Calculated properties

rev-vdW-DF2 run on solid MgNb2(C2H6O)2(OEt)12 (C2H6O has SMILES CCO), molecular crystal, space group P-1, 1 formula unit per primitive cell, an ordered model of a disordered crystal finished: average Nb–O bond length = 1.994 Å, average Mg–O bond length = 2.090 Å, mean bridged Mg-Nb distance = 3.300 Å, shortest intermolecular H···H distance = 2.22 Å, closest intermolecular C···H contact = 2.92 Å, shortest intermolecular C···C distance = 3.52 Å